First-principles data

crystal	system	functional	remark	result
a free-standing (001) film of 6 cation layers cut from polar orthorhombic (Pca21) HfO2	polar axis c, 1×2 cell, with 2 × (OH⁻ added on the positive face and H⁺ added on the negative face), doped with 1 Y for Hf and 1 interstitial H per 52 Å² cell, dopants in the middle layers	one-shot HSE06 on r2SCAN+rVV10 orbitals and geometries	not checked against measurements; includes a rearrangement of a face	energy of solution with bixbyite Y2O3 and H2O as reactants and monoclinic HfO2 as product -0.045 eV per Y
a free-standing (001) film of 6 cation layers cut from monoclinic (P21/c) Hf0.5Zr0.5O2	Hf and Zr in alternate planes, 2×1 cell, bare, doped with 2 Y for Hf and 1 O vacancy per 53 Å² cell, dopants in the outermost cation layer at the face with the lower vacuum level before doping	LDA on r2SCAN+rVV10 geometries	not checked against measurements	E_sol vs. Y2O3 (bixbyite, consumed) and HfO2 (monoclinic, released) -0.443 eV per Y; doping-induced change in the work function difference between faces (initially higher vacuum-level face minus initially lower) 0.67 eV